Simulation summary

- Pb₆S₅Se (P3̄m1), (101̄0) slab, 10.9 Å thin film: HSE ionization energy 5.13 eV
- NbMoB₄ (P6/mmm), Hf atom occupying a Nb lattice site, 1 out of 4: WC density of states within about 0.4 eV of the Fermi energy 0.373 states/eV per atom
- Cs₄SnPb₃I₁₂ (Im3̄m): GGA-PBEsol (remark: doubtful: the cell and its end members may not have kept one structure) formation energy referenced to the Pm3̄m phases of CsSnI₃ and CsPbI₃ 0.631 meV atom⁻¹
- GaSe, neutral Ga on the Se site in a sheet, 36 atoms/cell: revPBE+D3(BJ) computed max. energy gap near EF 0.792 eV, computed E_gap (HOMO-LUMO) 0.000 eV
- Zr2Ti2Si3Ge (P1), neutral Si-on-Ge antisite, 32-atom cell, from the pure elements: DFT-LDA (remark: doubtful: it includes the strain energy of another functional's geometry) E_f -0.22 eV
- TiAu₃ (I4/mmm), (100) slab, 4.3 Å thin film: GGA-PBEsol E_vac − EF 5.03 eV
- wurtzite BP (P63mc), (10-10) surface, 8.3 Å film: PBE+D3(BJ) conduction band minimum below the vacuum level 4.44 eV
- Cu₅PdP₂As₂ (Fmm2): GGA-PBEsol formation energy per atom 0.04 eV/atom